Simulation summary

[DFT-PBEsol] TiTaAl2C4 (C2/m), (010) face, 4.6 Å thick film: E_vac − E_F = 4.58 eV
[PBEsol+DMFT] TaFe3 (Pm-3m): largest lasting magnetic moment of any d shell in the paramagnetic regime = 0.741 μ_B, largest instantaneous d-electron local moment = 1.887 μ_B, quasiparticle mass enhancement = 2.071